DFT (r2SCAN) gives Mg in an interstitial position (Mg_{i}) in cubic CaF2 (remark: the guest may have taken a host atom's site) a minimum Mg–F interatomic distance in charge state 0 of 2.07 Å.